DFT results

Ti3VO8 [C222] | r2SCAN meta-GGA | density: 3.947 g/cm^3 | mean nearest-neighbour distance: 1.925 Å | lattice parameter a: 5.371 Å | unit-cell parameter b: 9.414 Å | length of lattice vector c: 5.368 Å | avg. distance from Ti to its 6 NNs: 1.952 Å
Zr4Mo4Si3Ge [Pm] | r2SCAN meta-GGA | density: 7.368 g/cm^3 | mean nearest-neighbour distance: 2.609 Å | lattice parameter a: 6.999 Å | unit-cell parameter b: 3.534 Å | length of lattice vector c: 8.251 Å | conventional unit cell angle β: 90.22 deg
Y3LuSc4In4O2 [Amm2] | r2SCAN meta-GGA | density: 5.931 g/cm^3 | mean nearest-neighbour distance: 2.572 Å | lattice parameter a: 6.257 Å | unit-cell parameter b: 6.257 Å | length of lattice vector c: 15.92 Å | mean nearest-neighbour distance of Y: 2.633 Å
ordered Mn$_3$Al$_{0.75}$Ga$_{0.25}$ [Im$\bar{3}$m, #229] | DFT (PBEsol) | density: 7.263 g/cm^3 | mean nearest-neighbour distance: 2.537 Å | lattice parameter a: 7.181 Å | avg. distance from Ga to its 12 NNs: 2.537 Å | avg. distance from Al to its 12 NNs: 2.540 Å
KNa$_2$H$_3$Cl$_6$ [C2/m, #12] | HSE06 hybrid DFT | density: 1.605 g/cm^3 | mean nearest-neighbour distance: 1.900 Å | lattice parameter a: 7.775 Å | unit-cell parameter b: 13.50 Å | length of lattice vector c: 6.475 Å | conventional unit cell angle β: 113.7 deg
SrNiSnSi [Pm, #6] | DFT (PBEsol) | density: 5.857 g/cm^3 | mean nearest-neighbour distance: 2.612 Å | avg. distance from Si to its 3 NNs: 2.493 Å | avg. distance from Sn to its 3 NNs: 2.556 Å
Zr2Ni2Li [P4/mbm] | r2SCAN meta-GGA | density: 6.122 g/cm^3 | mean nearest-neighbour distance: 2.678 Å | lattice parameter a: 7.264 Å | length of lattice vector c: 3.154 Å | avg. distance from Li to its 14 NNs: 3.058 Å
TiRu$_4$SiGe$_2$ [Pmmm, #47] | r2SCAN meta-GGA | density: 9.648 g/cm^3 | mean nearest-neighbour distance: 2.569 Å | lattice parameter a: 3.024 Å | unit-cell parameter b: 4.226 Å | length of lattice vector c: 8.424 Å | avg. distance from Si to its 8 NNs: 2.568 Å
Ti3AlP [Cmcm] | r2SCAN meta-GGA | density: 3.999 g/cm^3 | mean nearest-neighbour distance: 2.433 Å | lattice parameter a: 3.376 Å | unit-cell parameter b: 10.92 Å | length of lattice vector c: 9.084 Å | avg. distance from P to its 6 NNs: 2.355 Å
La$_2$Cu$_7$AgSi$_4$ [Cm, #8] | r2SCAN meta-GGA | density: 7.020 g/cm^3 | mean nearest-neighbour distance: 2.493 Å | lattice parameter a: 8.325 Å | unit-cell parameter b: 8.459 Å | length of lattice vector c: 6.666 Å | conventional unit cell angle β: 108.2 deg
HfZrMo2Si2 [Pmn21] | r2SCAN meta-GGA | density: 8.605 g/cm^3 | mean nearest-neighbour distance: 2.589 Å | lattice parameter a: 3.503 Å | unit-cell parameter b: 6.960 Å | length of lattice vector c: 8.196 Å | avg. distance from Hf to its 9 NNs: 2.886 Å
delta-yttrium(II) hydride | DFT (PBEsol) | density: 4.414 g/cm^3 | avg. distance from Y to its 8 NNs: 2.231 Å [observed: density = 4.41 g/cm³]
K$_3$HSe$_2$O$_8$ (tripotassium hydrogen diselenate) [C2/m, #12] | HSE06 hybrid DFT | density: 2.938 g/cm^3 | mean nearest-neighbour distance: 1.780 Å | lattice parameter a: 10.64 Å | unit-cell parameter b: 5.847 Å | length of lattice vector c: 8.351 Å | conventional unit cell angle β: 118.5 deg
Mn$_3$CrGa$_2$ [Amm2, #38] | r2SCAN meta-GGA | density: 8.516 g/cm^3 | mean nearest-neighbour distance: 2.406 Å | lattice parameter a: 4.004 Å | unit-cell parameter b: 4.005 Å | length of lattice vector c: 8.665 Å | avg. distance from Mn to its 8 NNs: 2.440 Å
AsPSe$_3$ [C2/m, #12] | HSE06+D3 | density: 4.863 g/cm^3 | mean nearest-neighbour distance: 2.355 Å | lattice parameter a: 13.14 Å | unit-cell parameter b: 3.619 Å | length of lattice vector c: 10.55 Å | conventional unit cell angle β: 111.0 deg
Pb2Si5Ge3O18 [Pm] | r2SCAN meta-GGA | density: 4.977 g/cm^3 | mean nearest-neighbour distance: 1.735 Å | lattice parameter a: 6.431 Å | unit-cell parameter b: 9.616 Å | length of lattice vector c: 6.529 Å | conventional unit cell angle β: 118.8 deg
ZrAgPdSn [F$\bar{4}$3m, #216] | r2SCAN meta-GGA | density: 9.440 g/cm^3 | mean nearest-neighbour distance: 2.894 Å | avg. distance from Pd to its 8 NNs: 2.894 Å | avg. distance from Ag to its 8 NNs: 2.894 Å
Au4Cu2LiZn2 [C2/m] | r2SCAN meta-GGA | density: 13.09 g/cm^3 | mean nearest-neighbour distance: 2.638 Å | lattice parameter a: 11.94 Å | unit-cell parameter b: 3.819 Å | length of lattice vector c: 6.160 Å | conventional unit cell angle β: 108.0 deg
IrAgPtNiAl$_4$ [Amm2, #38] | r2SCAN meta-GGA | density: 9.894 g/cm^3 | mean nearest-neighbour distance: 2.550 Å | lattice parameter a: 5.948 Å | unit-cell parameter b: 5.953 Å | length of lattice vector c: 12.55 Å | avg. distance from Pt to its 12 NNs: 2.731 Å
Be2SnSiSb2As2 [P1] | r2SCAN meta-GGA | density: 4.957 g/cm^3 | mean nearest-neighbour distance: 2.375 Å | lattice parameter a: 5.719 Å | unit-cell parameter b: 5.723 Å | length of lattice vector c: 6.979 Å | avg. distance from As to its 4 NNs: 2.396 Å
In$_2$Ag$_2$Au$_2$BiSb [Amm2, #38] | r2SCAN meta-GGA | density: 10.76 g/cm^3 | mean nearest-neighbour distance: 2.841 Å | lattice parameter a: 17.30 Å | unit-cell parameter b: 3.970 Å | length of lattice vector c: 10.52 Å | avg. distance from Au to its 9 NNs: 2.974 Å
MnPd$_3$Au$_2$Ni$_6$ [Pmm2, #25] | DFT (PBEsol) | density: 12.00 g/cm^3 | mean nearest-neighbour distance: 2.534 Å | lattice parameter a: 2.694 Å | unit-cell parameter b: 4.270 Å | length of lattice vector c: 13.48 Å | avg. distance from Pd to its 12 NNs: 2.669 Å
Rb$_2$ZrCl$_6$ (rubidium hexachlorozirconate) [I4/m, #87] | DFT (PBEsol) | density: 3.037 g/cm^3 | lattice parameter a: 7.144 Å | avg. distance from Rb to its 8 NNs: 3.520 Å [observed: Rb2ZrCl6 (Fm-3m): density = 2.94 g/cm³ (298 K)]
ordered PtTe$_{0.5}$Se$_{1.5}$ [Pmc2$_1$, #26] | DFT (PBEsol) | density: 9.943 g/cm^3 | mean nearest-neighbour distance: 2.541 Å | lattice parameter a: 3.851 Å | unit-cell parameter b: 4.998 Å | length of lattice vector c: 13.10 Å | avg. distance from Te to its 3 NNs: 2.671 Å
Co$_3$GaIn$_3$ [R$\bar{3}$m, #166] | r2SCAN meta-GGA | density: 8.836 g/cm^3 | mean nearest-neighbour distance: 2.605 Å | lattice parameter a: 8.476 Å | length of lattice vector c: 5.355 Å | avg. distance from In to its 6 NNs: 2.629 Å
CrCo7Rh [Imm2] | r2SCAN meta-GGA (remark: doubtful) | density: 9.121 g/cm^3 | mean nearest-neighbour distance: 2.484 Å | lattice parameter a: 3.557 Å | unit-cell parameter b: 7.639 Å | length of lattice vector c: 7.602 Å | avg. distance from Rh to its 12 NNs: 2.554 Å
ordered Li$_2$Sn$_{0.5}$Si$_{0.5}$S$_3$ [P1, #1] | HSE06 hybrid DFT | density: 2.442 g/cm^3 | mean nearest-neighbour distance: 2.260 Å | lattice parameter a: 6.487 Å | unit-cell parameter b: 6.681 Å | length of lattice vector c: 6.837 Å | avg. distance from Si to its 4 NNs: 2.138 Å
SrMg$_2$F$_6$ [P$\bar{3}$1m, #162] | DFT (PBEsol) | density: 3.394 g/cm^3 | mean nearest-neighbour distance: 2.037 Å | lattice parameter a: 5.236 Å | length of lattice vector c: 5.156 Å | avg. distance from Mg to its 6 NNs: 1.987 Å
ordered Mg$_{0.5}$Zn$_{0.25}$Hg$_{0.25}$Se [Cm, #8] | DFT (PBEsol) | density: 5.067 g/cm^3 | mean nearest-neighbour distance: 2.516 Å | lattice parameter a: 13.90 Å | unit-cell parameter b: 4.186 Å | length of lattice vector c: 7.214 Å | conventional unit cell angle β: 100.2 deg
V5CrC4 [Cm] | r2SCAN meta-GGA | density: 6.139 g/cm^3 | mean nearest-neighbour distance: 1.993 Å | lattice parameter a: 9.330 Å | unit-cell parameter b: 2.908 Å | length of lattice vector c: 7.076 Å | conventional unit cell angle β: 90.94 deg
ordered Cu$_2$Al$_{0.5}$In$_{0.5}$S$_3$ [Cm, #8] | r2SCAN meta-GGA | density: 4.295 g/cm^3 | mean nearest-neighbour distance: 2.278 Å | lattice parameter a: 6.521 Å | unit-cell parameter b: 11.36 Å | length of lattice vector c: 6.525 Å | conventional unit cell angle β: 109.8 deg
Zn3Sb2O6 [P21/c] | DFT (PBEsol) | density: 5.151 g/cm^3 | mean nearest-neighbour distance: 1.943 Å | lattice parameter a: 8.284 Å | unit-cell parameter b: 5.338 Å | length of lattice vector c: 15.78 Å | conventional unit cell angle β: 98.10 deg